First-principles data

Crystal & Space group & Functional & Net moment [μB/atom] \\
\hline
ordered Hg₀.₂₅Zn₀.₇₅Se & Pmn2₁ & r2SCAN+rVV10 & 0.00 \\